{"compound": "InGaZnO4 (amorphous, low density, 5.53 g/cm³)", "system": "O atom (bonded to 1 In, 1 Ga and 2 Zn; 2.68 Å from the defect) at interstitial H (charge -1; as H on metal; nearest metals Zn at 1.6 Å, In at 2.0 Å, Zn at 3.2 Å, Zn at 3.3 Å and In at 3.7 Å)", "method": "LAK on r²SCAN geometries", "remark": "such values missed their lab check; a learned potential made the glass; usually not the lowest form at this charge; the sign means little, as η is near 1", "¹⁷O C_Q [MHz]": 2.74}